DFT results

We ran PBEsol+DMFT on S-site As (next to 1 Mo and 2 Nb) in orthorhombic Nb2MoVS8 in Pmm2 (6.25% As) and found that its max. long-lived d moment (PM state) is 0.781 μB and its largest instantaneous d-electron local moment is 1.911 μB.

We ran r²SCAN on S substituting for O in Sr2Ti2AsSbOF2 in I4mm (1 in 4) and found that its N(E) within ~0.4 eV of E_F is 0.369 states/eV per atom.